DFT results

We ran WC on ZnCu₂CaBa₂O₆ in P4/mmm and found that its density of states within about 0.4 eV of the Fermi level is 0.138 states/eV per atom.
We ran r2SCAN+rVV10 on Al₅Cu₂Ru₃ in P2/m and found that its density of states within about 0.4 eV of the Fermi level is 0.265 states/eV per atom.
We ran vdW-DF2 on a neutral missing Cu atom (v_Cu) (11-fold site) in Cu₈CaAs₄ in I4/m (26-atom cell) and found that its density of states within about 0.4 eV of the Fermi level is 0.353 states/eV per atom.
When Ag substituting for Zn (next to 4 Al and 8 Zn) in Zn3Al in P4/mmm (1 in 24) is calculated with r2SCAN, the density of states within about 0.4 eV of the Fermi level is 0.277 states/eV per atom.
We ran HSE12s on Pd₉ZrY₂ in P4/mmm and found that its density of states within about 0.4 eV of the Fermi level is 0.201 states/eV per atom.
We ran HSE06 on Al₂NiIr₂Zr₃Mg in Amm2 and found that its density of states within about 0.4 eV of the Fermi level is 0.519 states/eV per atom.
When Nb₃C₂ in P4/mbm is calculated with r2SCAN-L, the density of states within about 0.4 eV of the Fermi level is 0.459 states/eV per atom.
When Sb on the Pb site (Sb_Pb) in Pb₂ScBa₃O₉ in P3̄m1 (1 in 4) is calculated with HISS, the density of states within about 0.4 eV of the Fermi level is 0.212 states/eV per atom.
When Au on the Pd site (Au_Pd) in Al₃Pd₂IrY₃ in P31m (1 in 6) is calculated with PBEsol (remark: doubtful: the average over energy may be far from the value at the Fermi level itself, and can even change the other way), the density of states within about 0.4 eV of the Fermi level is 0.702 states/eV per atom.
We ran HISS on NiIrY₂ in Fm3̄m and found that its density of states within about 0.4 eV of the Fermi level is 0.399 states/eV per atom.
We ran PBEsol on 1T-TaS2 in P-3m1 and found that its density of states within about 0.4 eV of the Fermi level is 0.466 states/eV per atom.
When Au₄GeSb₃ in Pm3̄m is calculated with LAK, the density of states within about 0.4 eV of the Fermi level is 0.421 states/eV per atom.
We ran PBEsol on a neutral missing vanadium atom (Va_V) in W₃V₂N₅ in P6̄m2 (40-atom cell) and found that its density of states within about 0.4 eV of the Fermi level is 0.457 states/eV per atom.
When Se on the S site (Se_S) (site 3 of 4) in In₅S₇ in C2/m (1 in 21) is calculated with HSE06, the density of states within about 0.4 eV of the Fermi level is 0.116 states/eV per atom.
We ran GFN1-xTB (tight binding) on Sb on the Nb site (Sb_Nb) (site 1 of 2) in Nb₃S₄ in P3̄m1 (1 in 12) and found that its density of states within about 0.4 eV of the Fermi level is 1.019 states/eV per atom.
When Al on the As site (Al_As) in ZnPt₅As in P4/mmm (1 in 4) is calculated with r2SCAN, the density of states within about 0.4 eV of the Fermi level is 0.531 states/eV per atom.
When a neutral Se-on-S antisite defect (Se_S) (next to 1 Ta and 2 W) in W₃TaS₄Se₄ in Imm2 (24-atom cell) is calculated with rev-vdW-DF2, the density of states within about 0.4 eV of the Fermi level is 0.279 states/eV per atom.
When FeZr₂Si₂ in C2/m is calculated with EV93, the density of states within about 0.4 eV of the Fermi level is 0.621 states/eV per atom.
We ran PBEsol on Ge on the As site (Ge_As) (site 2 of 3) in Co₃MnLa₂As₄ in P4̄m2 (1 in 16) (remark: not the ground state) and found that its density of states within about 0.4 eV of the Fermi level is 0.699 states/eV per atom, its spin polarisation near the Fermi level is 0.97 %, its net spin moment of the cell is 11.21 μB and its largest spin moment on one atom is 2.904 μB.
We ran r2SCAN on Al₃RhMg₂ in R3̄m and found that its density of states within about 0.4 eV of the Fermi level is 0.321 states/eV per atom.
We ran r2SCAN+SOC on Ru on the Zr site (Ru_Zr) in Zr₂Al₄C₅ in R3̄m (1 in 8) and found that its density of states within about 0.4 eV of the Fermi level is 0.207 states/eV per atom.
When Pd on the Rh site (Pd_Rh) in RhNb in P4/mmm (12.5% Pd) is calculated with HSE12s, the density of states within about 0.4 eV of the Fermi level is 0.685 states/eV per atom.
When L12 Cu₃Au is calculated with AM05, the density of states within about 0.4 eV of the Fermi level is 0.296 states/eV per atom.
We ran MGGAC on Mo substituting for Ge in Ni2Ge in P63/mmc (8.33% Mo) and found that its density of states within about 0.4 eV of the Fermi level is 0.575 states/eV per atom.